clean β-Si3N4(0001) surface, surface Si atom (bonded to H and 3 N; 0.2 Å below the adsorbate-free surface's top heavy atom; one of 2 alike) beside reacted GeH4 (split into GeH3 (on N and Si) and H (on Si)), areal coverage of 0.67 per square nanometer by HSE06 ΔSCF on r2SCAN+rVV10 geometries (remark: its lab check passed, but had no case like this; the surface is metastable, as it has a lower form; other products may be lower) → core-level Si 2p3/2 binding energy (from the vacuum level of the adsorbate-free surface, calibrated to one measured line) 107.17 eV, core-level Si 2p3/2 binding-energy shift (relative to the substrate's own line) 0.36 eV
dimerized Si(100) (2×1) with a monolayer of H, one on each dimer atom, surface Si atom (bonded to H and 3 Si, and to Cu of the adsorbate; level with the adsorbate-free surface's top heavy atom) beside the adsorbed product of the step Si-H* + Cu(hfac)2 → Si-Cu(hfac)* + Hhfac, areal coverage of 0.85 per square nanometer by HSE06 ΔSCF on r2SCAN+rVV10 geometries (remark: its lab check passed, but had no case like this; the product may have lower forms) → core-level Si 2p3/2 binding energy (from the vacuum level of the adsorbate-free surface, calibrated to one measured line) 104.28 eV, core-level Si 2p3/2 binding-energy shift (relative to the substrate's own line) 0.37 eV